DFT-HSE06 run on hexagonal GeO₂, (N_O–Hᵢ) defect complex, ground-state configuration in each charge state (remark: not checked against measurements) finished: charge-state +1 relaxation volume, Fermi level pinned to the valence band edge = 1.2 Å³, defect relaxation volume in charge state +1 at EF = E_CBM = 10.2 Å³
optB88-vdW//rev-vdW-DF2 run on dissociation of adsorbed SiF₂CH₃ into adsorbed SiFCH₃ and adsorbed F on the Si-terminated (021) surface of ZrSi₂ (c < a < b setting) (remark: not checked against measurements) finished: ΔE_rxn (species adsorbed separately) = 0.17 eV